First-principles data

| Crystal | Case | Method | Remark | Result |
|---|---|---|---|---|
| cyclo[C(CHCH2)CH(O)CHCHCH]* → cyclo[C(CHCH)CH(O)CHCHCH]* + H* on Rh(100) | - | r2SCAN+rVV10//rev-vdW-DF2 | not checked against measurements | reaction energy at infinite separation of the adsorbed species -0.13 eV |
| extra Ag atom in hydrogenated amorphous silicon carbide (SiC:H) with 42% H | total charge 0, sample mean over the set of cells | r2SCAN+rVV10 on r2SCAN geometries | not checked against measurements; the glass is a bond-switching model; charge or spin leaves the guest in some cells | energy barrier to migrate 10 Å from the most stable site 1.20 eV |